Simulation summary

NaCe₂Y₅Th₂N₁₀ (P3m1, No. 156) by r²SCAN → cell volume per atom 15.7 Å^3/atom
LiWIn₂₆P₂₆ (Cm, No. 8) by r²SCAN → bulk modulus B 60 GPa
V2GaN (P63/mmc) by r²SCAN → net magnetic moment μ 0.00 μ_B/atom
KBaGaTeO6 (F-43m) by r²SCAN → electronic contribution to the dielectric constant from r2SCAN 4.72
LiMg₂₃MnMo₇N₃₂ (Cm, No. 8) by r2SCANh → computed band gap Eg 2.26 eV
NdSm₂Ta₃O₁₂ (P2/c, No. 13) by r²SCAN → static dielectric constant 15.1
dehydrated dioptase (CuSiO₃), (101̄1) slab by r2SCAN+U+rVV10 → ionization potential (IP) 6.97 eV
ordered LiBa₀.₅Sr₀.₅P(120) surface (Pnnm, No. 58) by r²SCAN → surface energy per unit area 0.68 J/m2